Simulation summary

[GGA-PBE] ordered Sn0.5Ge0.5 (P3m1): DOS near E_F (about ±0.2 eV) = 0.107 states/eV per atom